First-principles data

OsPr2NaO6 (P21/c) / r²SCAN / mean Na on-site force constant 97 N/m / mean Pr on-site force constant 192 N/m / mean Os on-site force constant 639 N/m / mean O on-site force constant 186 N/m
kieserite-type FeSO4·H2O / r²SCAN+U / vibrational contribution to the free energy at 50 K 140 meV/atom / vibrational contribution to the free energy at 100 K 138 meV/atom / vibrational contribution to the free energy at 200 K 131 meV/atom / vibrational contribution to the free energy at 298 K 118 meV/atom / vibrational contribution to the free energy at 600 K 51 meV/atom / vibrational contribution to the free energy at 1000 K -85 meV/atom
InSmBa2Se5 (Cmc21) / r²SCAN+rVV10 and r²SCAN / maximum longitudinal piezoelectric stress coefficient 0.21 C/m2 / maximum longitudinal piezoelectric coefficient d33* 4.9 pC/N / maximum piezoelectric strain constant in shear 9.1 pC/N / absolute value of the hydrostatic piezoelectric charge coefficient 3.1 pC/N / maximum longitudinal piezoelectric voltage coefficient g33* 41.3 mV m/N / largest squared thickness coupling factor 0.6 %
HfAg2As2O6 (C2/m), conduction electrons / r²SCAN + SOC / Seebeck coefficient S at T = 600 K and doping concentration 1e+18 cm⁻³ -510 μV K⁻¹ / Seebeck coefficient S at T = 600 K and doping concentration 1e+19 cm⁻³ -314 μV K⁻¹ / Seebeck coefficient S at T = 600 K and doping concentration 1e+20 cm⁻³ -138 μV K⁻¹ / Seebeck coefficient S at T = 600 K and doping concentration 1e+21 cm⁻³ -46 μV K⁻¹
TiPdO4 (Cmmm) / r²SCAN / mean Pd on-site force constant 594 N/m / mean Ti on-site force constant 236 N/m / mean O on-site force constant 234 N/m
Ge3O4 (Pbam), at 300 K / r²SCAN / median group velocity of heat-carrying phonons along the direction of lowest thermal conductivity 2.0 km/s / median relaxation time of heat-carrying phonons along the lowest-κ direction 22 ps
Pt3Ta2S8 (Pbam), at 600 K / r²SCAN / lattice thermal conductivity 6.9 W m⁻¹ K⁻¹ / lattice thermal conductivity κ_pure of isotopically pure material 6.9 W m⁻¹ K⁻¹ / phonon thermal conductivity for a grain size of 100 nm 4.5 W m⁻¹ K⁻¹ / lattice thermal diffusivity 3.5 mm²/s / constant-volume volumetric heat capacity ρc_v 1.94 MJ/(m³ K) / anharmonic phonon line width in % of frequency (heat-capacity-weighted average) 1.3
Ba2VO4 (P21/c) / r²SCAN+U and HSE06 / frequency of the most intense IR-active phonon 654 cm-1 / band strength A of the most intense IR absorption 1354 km/mol / total intensity of the IR-active modes 5699 km/mol / wavenumber of the highest-lying longitudinal polar phonon 801 cm-1
Cs2Mo3O12Se (P63) / r²SCAN / mean Cs on-site force constant 27 N/m / mean Mo on-site force constant 739 N/m / mean Se on-site force constant 530 N/m / mean O on-site force constant 249 N/m
Sc2Ti2N3 (C2/m) / r²SCAN / plasma frequency 2.7 eV / ⟨v_F²⟩^(1/2) 0.28 ×10⁶ m/s / D(EF) including both spins 0.41 per eV per atom / λe-ph 0.34 / transport electron-phonon coupling constant 0.37 / phonon energy at which the cumulative transport electron-phonon coupling reaches half its total 40 meV
Fe2Ba4S4I5 (I4/m), at 300 K / r²SCAN+rVV10 / cubic-to-harmonic force ratio in percent at classical thermal displacements 19 / 100 × τ_4ph⁻¹/τ_total⁻¹ for heat-carrying modes 12 / percentage of lattice thermal conductivity from wave-like tunnelling 13
Y3InO6 (Cmc21) / r²SCAN / frequency of the most intense IR-active phonon 298 cm-1 / band strength A of the most intense IR absorption 1574 km/mol / total intensity of the IR-active modes 7833 km/mol / wavenumber of the highest-lying longitudinal polar phonon 659 cm-1